r2SCAN meta-GGA run on La-Pd-Ga compound LaPdGa3 (I4mm, tetragonal) finished: CIELAB lightness L* = 80, redness (a*) = 0.00, CIELAB yellow-blue coordinate b* = 6, CIELAB chroma C* = 6
r2SCAN meta-GGA run on NNb2O5Sr2 (P4/mmm, tetragonal) finished: CIELAB lightness L* = 34, redness (a*) = -4, CIELAB yellow-blue coordinate b* = -13, CIELAB chroma C* = 13
r2SCAN meta-GGA run on Ca-Ir-Sn compound Ca2IrSn8 (P4/mmm, tetragonal) finished: CIELAB lightness L* = 87, redness (a*) = -1, CIELAB yellow-blue coordinate b* = 5, CIELAB chroma C* = 5
r2SCAN meta-GGA run on beta-LaS3Yb finished: CIELAB lightness L* = 53, redness (a*) = -2, CIELAB yellow-blue coordinate b* = -2, CIELAB chroma C* = 3